Computed values

According to optB88-vdW//rev-vdW-DF2, the reaction Pt(acac)2(g) + 23 H2O2(g) → Pt(s) + 10 CO2(g) + 30 H2O(g) (acac: acetylacetonate) (remark: this method missed its lab check, putting depositions too far uphill) has an electronic energy change of the reaction, ΔE of -71.28 eV, a ΔrG at 200 °C, pi = 1 bar for every gas of -82.26 eV, a ΔrG at 300 °C, pi = 1 bar for every gas of -84.42 eV and a ΔrG at 400 °C, pi = 1 bar for every gas of -86.52 eV.
At the HSE06 on r2SCAN geometries level, an O atom (bonded to 2 In, 1 Ga and 1 Zn at 1.96 to 2.24 Å) in amorphous In-Ga-Zn oxide (In:Ga:Zn = 2:3:1) (defect-free, quenched sample 4) (remark: such values missed their lab check; a learned potential made the glass) shows a ¹⁷O NMR quadrupolar coupling parameter C_Q of 3.26 MHz.
According to r2SCAN+rVV10, polar orthorhombic (Pca21) ZrO2 with Ca on 3.12% of the cation sites and Nb on 6.25% of the cation sites (unstressed, one Zr29Nb2CaO64 SQS, uniform polarization inversion, SA-type oxygen displacement across the cation planes, Pbcm structure on the path) has a volume per cation site at the transition state of 33.07 Å3 and a calculated Eg (at the transition state) of 3.7 eV.
According to r2SCAN with a full core hole, an O atom (neighbours In at 2.01 Å (which has 4 O), In at 2.14 Å (5 O), In at 2.24 Å (6 O); 2.52 Å from the defect) at an O vacancy (charge 0; the missing O was bonded to 2 In and 1 Ga; nearest metals In at 1.6 Å, Ga at 1.7 Å, In at 2.2 Å, In at 3.1 Å and Zn at 3.5 Å) in amorphous 3:1:1 indium-gallium-zinc oxide (remark: such values missed their lab check; a learned potential made the glass) has an O K-edge XAS onset shift vs. the same atom in the defect-free structure of -0.26 eV and a centre-of-gravity shift of the O K-edge absorption spectrum with respect to the same atom in the defect-free cell of -0.20 eV.